W in #229, Nb substituting for W at the unstable stacking fault for 1/2[1-11] slip on (110) by r2SCAN meta-GGA (remark: not checked against measurements) => segregation energy (on the site nearest the fault plane, negative if bound) -0.073 eV, change in the fault energy per 1% of sites (estimated for a dilute random solution) 0.4 mJ/m²
Co–As pair (neutral atoms, isolated), lowest potential curve found, separated-atom asymptote set to zero by scalar-relativistic LDA (remark: not checked against measurements) => interaction energy (2 Å apart) -3.662 eV
AlN (wurtzite), Sc content 33.3% of cation sites, (0001) monodomain film, in-plane biaxial strain -1%, a single quasi-random Al32Sc16N48 configuration by r2SCAN meta-GGA (remark: not checked against measurements) => piezoelectric constant d33,f of a clamped film (along its normal) 8.60 pm/V
bare Mo(110) surface, reaction Mo(CO)6 → Mo(CO)5* + CO* at a full inhibitor layer of trimethylamine (bound by NMe3 → C3H8N* + ½ H2; 3.3 per nm²), less one molecule per cell,, 1.54 nm² surface unit cell by r2SCAN+rVV10 (remark: not checked against measurements; from a constrained structure, not a true saddle; the inhibitors move aside, over an unknown barrier) => transition-state energy (relative to the separated reactants) -4.75 eV, shift of the transition-state energy by the inhibitor (inhibited less uninhibited surface, each at its best site) 0.56 eV